formula	symmetry	method	enthalpy of formation [eV/atom]	measured
Pb5SnS6	C2/m	DFT-PBEsol	-0.55	-
In2Ga2AsSb3	P-4m2	r²SCAN+SOC	-0.26	-
In5AsSb4	R3m	DFT-r2SCAN	-0.26	-
tetragonal SnCdAu2Te4	I-42m, no. 121	OFR2	-0.16	-
tetragonal AlCu3	I4/mmm, no. 139	PET-OMAD-S (machine-learned potential)	-0.20	AlCu3 (phase not stated): formation enthalpy = -16.8 kcal/mol (298 K)
monoclinic TiVCN	P2/m, no. 10	DFT-PBEsol	-1.17	-
orthorhombic CaCs2TeS	Ima2, no. 46	DFT (LDA)	-1.42	-
tetragonal BiVTi2	P4/mmm, no. 123	LAK	0.07	-